* V5W4 (space group I4/mmm): PET-MAD-S 1.6 (machine-learned potential) enthalpy of formation -0.1 eV/atom
* PtCu$_4$Ni$_2$ (space group P-1): PBEsol enthalpy of formation 0.0 eV/atom
* Ba$_2$TlPCl$_2$ (space group P-6m2): WC (remark: doubtful: it includes the strain energy of another functional's geometry) enthalpy of formation -1.4 eV/atom
* Ni2AgIn2 (space group P3m1): PET-OMat-S (machine-learned potential) enthalpy of formation -0.1 eV/atom
* SrIrIn2 (space group Cmcm): HSE06 (remark: doubtful: it includes the strain energy of another functional's geometry) enthalpy of formation -0.5 eV/atom
* Pt$_4$Zn$_3$Au (space group Fmm2): PBEsol enthalpy of formation -0.3 eV/atom
* NiCu$_2$Sn$_4$ (space group C2/m): r²SCAN+rVV10 enthalpy of formation -0.1 eV/atom
* Hf4ZrFe5 (space group P4/mmm): SCAN+rVV10 (remark: doubtful: it includes the strain energy of another functional's geometry) enthalpy of formation -0.3 eV/atom
* orthorhombic Zn₃SSeTe (space group Imm2): OFR2 (remark: doubtful: it includes the strain energy of another functional's geometry) enthalpy of formation -0.7 eV/atom
* NbFeSe$_2$ (space group P2$_1$/c), free-standing 2D crystal, 1 layer thick: MACE-MPA-0 (machine-learned potential) (remark: doubtful: it includes the strain energy of another functional's geometry) enthalpy of formation -0.5 eV/atom
* ZrSnO$_4$ (space group I4$_1$md): MACE-MPA-0 (machine-learned potential) enthalpy of formation -2.6 eV/atom
* CuTiGe (space group Pnma): vdW-DF3-opt2 (remark: doubtful: it includes the strain energy of another functional's geometry) enthalpy of formation -0.5 eV/atom
* Cu$_7$In$_6$ (space group R-3m): PET-MAD-S 1.6 (machine-learned potential) enthalpy of formation 0.0 eV/atom
* Na3SbO4 (space group P4122): PBEsol enthalpy of formation -1.7 eV/atom; vs measured: Na3SbO4 (phase not stated): formation enthalpy = -346.4 kcal/mol, or -1.878 eV/atom
* Ti$_2$NbRu$_3$ (space group P4/mmm): r²SCAN+rVV10 enthalpy of formation -0.6 eV/atom
* LiRuO3 (space group R3c): r2SCAN (remark: doubtful: it includes the strain energy of another functional's geometry) enthalpy of formation -1.5 eV/atom